| compound | space group | theory | heat of formation [eV per atom] | experimental value |
|---|---|---|---|---|
| Na$_{3}$BiO$_{4}$ | C2/c | PBE | -1.4 | Na3BiO4 (P2/c): formation enthalpy = -288 kcal/mol (298 K) |
| CsCoO$_{2}$ | Cmcm | r2SCAN | -1.4 | - |